We ran SevenNet-0 (machine-learned potential) on CuSbAs2 [#122] (-1.5% biaxial strain in the (001) plane) (remark: doubtful: it relaxed to a cell whose proportions differ from the given one's by over 8%) and found that its energy relative to the unstrained cell is 0.820 meV/atom and its mean in-plane stress, positive in tension is -0.387 GPa.

When CsCaSbCl6 [P312] (-0.5% biaxial strain in the (0001) plane) is calculated with MACE-MPA-0 (machine-learned potential), the energy relative to the unstrained cell is 0.159 meV/atom and the mean in-plane stress, positive in tension is -0.129 GPa.

When Ca3Mg2Au2P4 [P-3m1] (+3.6% shear strain between [0001] and [1-100]) is calculated with GAM, the energy relative to the unstrained cell is 2.466 meV/atom and the shear stress is 1.033 GPa.

We ran r2SCAN-L on K4Ta3NbO12 [#229] (-2% biaxial strain in the (111) plane) and found that its energy relative to the unstrained cell is 12.51 meV/atom and its mean in-plane stress, positive in tension is -7.550 GPa.

When Rb3NiO2 [P42/mnm] (+1.5% uniaxial strain along [110]) is calculated with SevenNet-0 (machine-learned potential), the energy relative to the unstrained cell is 0.703 meV/atom and the uniaxial stress, positive in tension is 0.577 GPa.

When SrCu2O3 [Cmmm] (+3% uniaxial strain along [001]) is calculated with MACE-MPA-0 (machine-learned potential), the energy relative to the unstrained cell is 3.354 meV/atom and the uniaxial stress, positive in tension is 2.490 GPa.

When AgHg2GaTe4 [I-42m] (-2.25% biaxial strain in the (001) plane, other dimensions held) is calculated with PBEsol+D3(BJ), the energy relative to the unstrained cell is 11.24 meV/atom and the mean in-plane stress, positive in tension is -2.814 GPa.

When Cu6BiSbSe8 [#38] (+3.6% biaxial strain in the (001) plane, other dimensions held) is calculated with DFT-r2SCAN (remark: doubtful), the energy relative to the unstrained cell is 21.68 meV/atom.